DFT results

Within PBEsol, the band of the symmetric C-H stretch of CH3 bonded to Si (2 modes per cell) at the reacting site after the step O-H* + SiMe3(NEt2) → O-SiMe2(NEt2)* + CH4 on a-SiO$_2$ surface at a coverage of 4.1 OH/nm² (slab model with a cell area of 1.5 nm²) (remark: not checked against measurements; one small patch, and a learned potential made the glass; the product may have lower forms) is found to have an infrared intensity (per cell, field normal to the surface) of 2.9 km/mol.